Calculated properties

Task: estimate the MACE-MPA-0 (machine-learned potential) result for In2Ga2SeTe3 (Pmm2).
Answer: volume 27.4 Å3/atom

Q: What does LDA give for B1 lanthanum monoselenide (remark: without LO-TO splitting)?
A: The highest-frequency Γ mode without LO–TO splitting is 191 1/cm.

Task: estimate the LDA result for Sn3S5Se (P3m1) (-1.5% (0001) biaxial strain).
Answer: volume 21.7 Å3/atom

Q: What does GGA-PBE give for WC-type niobium nitride?
A: The mean density of states in a window of roughly ±0.2 eV centred on EF is 0.118 states/eV per atom.

Q: What does GGA-PBE give for CoPtSSe (P-6m2) (remark: not the ground state)?
A: The volume is 16.0 Å3/atom.

Task: estimate the PET-OMat-S (machine-learned potential) result for Hf4VN5 (R-3m) (remark: without LO-TO splitting).
Answer: highest-frequency Γ mode without LO–TO splitting 545 1/cm

Q: What does GGA-PBEsol give for Co3Ni3Cu2 (Pmm2) (+1% (100) biaxial strain)?
A: The lattice parameter a is 2.421 Å, the cell length b is 4.935 Å, the cell parameter along the c axis is 7.206 Å, the density is 9.256 g cm⁻³, the mean nearest-neighbor separation is 2.421 Å and the minimum first-shell distance around Cu is 2.421 Å.

Task: estimate the GGA-PBEsol result for Mo2As2O (R-3m) (+3% axial strain along [0001] at fixed cross-section).
Answer: mean density of states in a window of roughly ±0.2 eV centred on EF 0.749 states/eV per atom, strain-induced change in total energy 8.924 meV per atom and σ (uniaxial, tension positive) 4.660 GPa

Q: What does PBE+D3(BJ) give for ordered Sb2S1.5Te1.5 (C2/m)?
A: The lattice parameter a is 20.14 Å, the cell length b is 4.073 Å, the cell parameter along the c axis is 6.904 Å, the density is 5.682 g cm⁻³, the mean nearest-neighbor separation is 2.770 Å and the interaxial angle β in the conventional cell is 94.52 °.

Q: What does GGA-PBEsol give for RbMnTe2 (I-4m2) (+1.5% (001) biaxial strain)?
A: The strain perpendicular to the (001) plane is -2.769 %.

Q: What does PET-OMat-S+D3(BJ) (machine-learned potential) give for In3PAs2 (P6_3mc)?
A: The elastic stiffness c44 is 22.28 GPa.

Task: estimate the SevenNet-0+D3(BJ) (machine-learned potential) result for HfPtSe4 (P2/m) (+2.4% biaxial strain in the (100) plane).
Answer: volume 22.1 Å3/atom

Q: What does r²SCAN give for Ti3SiO8 (C2/m) (using the Sn3SiO8 cell parameters) (remark: doubtful)?
A: The conduction-band effective mass is 1.14 mₑ.

Task: estimate the mBJ result for Li4SrSe2I2 (P4/mmm).
Answer: conduction-band effective mass 0.62 mₑ

Task: estimate the GGA-PBEsol result for BaPbCrNbO6 (F-43m).
Answer: total magnetic moment per atom 0.30 μB/atom

Task: estimate the GGA-PBE result for V5MoN6 (P-6m2) (on the lattice of Nb5MoN6).
Answer: mean density of states in a window of roughly ±0.4 eV centred on EF 0.374 states/eV per atom